DFT results

At the r2SCAN+rVV10 level, triclinic C12H32Br2CoO10 (No. 2) shows an elastic modulus c44 of 7.3 GPa, an elastic modulus c55 of 5.3 GPa, an elastic modulus c66 of 6.2 GPa, an elastic modulus c14 of 1.0 GPa, an elastic modulus c15 of -1.0 GPa and an elastic modulus c16 of 2.6 GPa. According to HSE, rhombohedral CdHgCl2 (No. 166) has a calculated E_g^dir of 3.24 eV, a calculated band gap with SOC of 1.78 eV and a calculated smallest same-k valence-to-conduction gap with SOC of 3.17 eV. According to r²SCAN, orthorhombic Mg2Ca3 (No. 43) has a R(450 nm) of 67 %, a R(550 nm) of 78 %, a R(633 nm) of 81 % and a R(650 nm) of 81 %. According to r²SCAN, hexagonal GaFe3Ge2 (No. 191) has an ε_1 at 633 nm of 8.0 and an imaginary relative permittivity (2nk) at 633 nm of 24.